First-principles data

According to DFT-r2SCAN, rhombohedral La₃Pt₈Sr (space group R3m, no. 160) has a theoretical energy band gap of 0.0 eV.
According to DFT-HSE06, orthorhombic B₃Ba₅CNO₉ (space group C222₁, no. 20) has a theoretical energy band gap of 5.1 eV.
According to DFT-HSE06, SrGaSbO5 (space group C2/c) has a theoretical energy band gap of 4.1 eV.
At the r²SCAN+rVV10 level, CoGa2S4 (space group I-4) shows a theoretical energy band gap of 1.6 eV.
According to DFT-HSE06, tetragonal La₂PbTe₄ (space group I4̄2d, no. 122) has a theoretical energy band gap of 1.8 eV.
According to evGW0, rhombohedral TeS₂ (tellurium disulfide) (space group R3̄m, no. 166) has a theoretical energy band gap of 0.7 eV.
Experiment gives CsGeS5Ta (triclinic) a band gap of 1.99 eV. According to DFT-HSE06, triclinic CsGeS₅Ta (space group P1̄, no. 2) has a theoretical energy band gap of 1.9 eV.
At the DFT-r2SCAN level, hexagonal SnTi₃₅ (space group P6̄m2, no. 187) shows a theoretical energy band gap of 0.0 eV.
When SiO2 (P3221) is measured, the band gap is 8.9 eV (α-quartz). According to DFT-r2SCAN, low quartz (silica) has a theoretical energy band gap of 6.6 eV.
At the r²SCAN+U level, orthorhombic MgMn₂O₉P₂ (space group Pnma, no. 62) shows a theoretical energy band gap of 0.9 eV.
At the GW (G0W0 from r²SCAN) level, PbMg15Ta8N24 (space group P1) (start: r²SCAN) shows a theoretical energy band gap of 3.2 eV.
According to DD-r²SCANH with spin-orbit coupling, kesterite Ag₂Se₄SiZn has a theoretical energy band gap of 2.2 eV.
At the DD-r²SCANH with spin-orbit coupling level, BaCu2Te2 (space group Pnma) shows a theoretical energy band gap of 1.1 eV.
At the DFT-HSE06 level, cubic Sn₁₅Te₁₆Ti (space group Im3̄m, no. 229) shows a theoretical energy band gap of 0.0 eV.
At the an optimally tuned hybrid with spin-orbit coupling level, monoclinic Al₄CdO₇ (space group C2/c, no. 15) shows a theoretical energy band gap of 6.7 eV.
At the G0W0 with spin-orbit coupling level, hexagonal Al₂InN₃ (space group P6₃mc, no. 186) shows a theoretical energy band gap of 2.8 eV.